Simulation summary

Task: estimate the B2GP-PLYP-D3(BJ)//ωB97X-D3(BJ) result for the gas-phase dissociative ionization e⁻ + SnH2(NMe2) → SnH(NMe2)⁺ + H + 2 e⁻ (remark: not checked against measurements).
Answer: thermochemical onset at 0 K 9.12 eV

Q: What does ωB97M-V//ωB97X-D3(BJ) give for the gas-phase dissociative electron attachment e⁻ + Ir(OH)3 → Ir(OH)2 + OH⁻ (remark: not checked against measurements; a ground state's spin is unsure; spin-contaminated)?
A: The thermochemical onset at 0 K is 1.45 eV.

Q: What does B2GP-PLYP-D3(BJ)//ωB97X-D3(BJ) give for the dissociative attachment process e + MgF(NH$_2$) → F + Mg(NH$_2$)⁻ in the gas phase (remark: not checked against measurements)?
A: The thermochemical onset at 0 K is 5.08 eV.

Q: What does PBE0-D3(BJ)//ωB97X-D3(BJ) give for the gas-phase dissociative electron attachment e⁻ + SiH3(iPr) → SiH2(iPr) + H⁻ (remark: not checked against measurements)?
A: The thermochemical onset at 0 K is 3.14 eV.

Q: What does PBE0-D3(BJ)//ωB97X-D3(BJ) give for the gas-phase dissociative ionization e⁻ + SiMe3(SMe) → SiMe2(SMe) + CH3⁺ + 2 e⁻ (remark: not checked against measurements)?
A: The thermochemical onset at 0 K is 13.69 eV.

Q: What does ωB97M-V//ωB97X-D3(BJ) give for the gas-phase ion-pair formation e⁻ + IrCp(CO)(NMe3) → IrCp(NMe3)⁻ (rearranged) + CO⁺ + e⁻ (remark: not checked against measurements)?
A: The thermochemical onset at 0 K is 16.83 eV.

Task: estimate the PBE0-D3(BJ)//ωB97X-D3(BJ) result for the gas-phase ion-pair formation e⁻ + Fe(CO)3(SMe2) → Fe(CO)2(SMe2)⁻ + CO⁺ + e⁻ (remark: not checked against measurements; a ground state's spin is unsure).
Answer: thermochemical onset at 0 K 14.78 eV

Q: What does PBE0-D3(BJ)//ωB97X-D3(BJ) give for the dissociative attachment process e + SiClI$_3$ → Cl + SiI$_3$⁻ in the gas phase (remark: not checked against measurements)?
A: The thermochemical onset at 0 K is 1.06 eV.

Q: What does r²SCAN-D4//ωB97X-D3(BJ) give for the gas-phase dissociative ionization e⁻ + AlMe(OH2) → AlMe⁺ + H2O + 2 e⁻ (remark: not checked against measurements)?
A: The thermochemical onset at 0 K is 7.90 eV.

Task: estimate the PBE0-D3(BJ)//ωB97X-D3(BJ) result for the gas-phase reaction e + BF$_2$I → BF$_2$ + I⁺ + 2e (remark: not checked against measurements).
Answer: thermochemical onset at 0 K 13.87 eV

Q: What does PBE0-D3(BJ)//ωB97X-D3(BJ) give for the gas-phase reaction e + ZrCl$_3$(OSiH$_3$) → ZrCl$_2$(OSiH$_3$) + Cl⁺ + 2e (remark: not checked against measurements)?
A: The thermochemical onset at 0 K is 17.93 eV.

Q: What does PBE0-D3(BJ)//ωB97X-D3(BJ) give for the gas-phase dissociative ionization e⁻ + SnCl3(OSiMe3) → SnCl3 + OSiMe3⁺ (rearranged) + 2 e⁻ (remark: not checked against measurements)?
A: The thermochemical onset at 0 K is 9.73 eV.

Q: What does PBE0-D3(BJ)//ωB97X-D3(BJ) give for the Cl-loss channel forming RhCl(NH2)⁻ in DEA to gaseous RhCl2(NH2) (remark: not checked against measurements; a ground state's spin is unsure)?
A: The thermochemical onset at 0 K is 0.56 eV.

Task: estimate the B2GP-PLYP-D3(BJ)//ωB97X-D3(BJ) result for the electron-induced cleavage of a free InCl(OH)$_2$ molecule into neutral InCl(OH), the OH⁺ fragment ion and 2 outgoing electrons (remark: not checked against measurements).
Answer: thermochemical onset at 0 K 16.40 eV

Q: What does ωB97M-V//ωB97X-D3(BJ) give for gas-phase negative ion formation via e⁻ + SnOF → SnO + F⁻ (remark: not checked against measurements)?
A: The thermochemical onset at 0 K is -0.22 eV.

Task: estimate the ωB97M-V//ωB97X-D3(BJ) result for CF$_3$CHFCF$_2$⁺ formation from gas-phase CF$_3$CHFCF$_3$ (e⁻ + CF$_3$CHFCF$_3$ → CF$_3$CHFCF$_2$⁺ + F + 2e⁻) (parent molecule: 1,1,1,2,3,3,3-heptafluoropropane).
Answer: thermochemical onset at 0 K 13.93 eV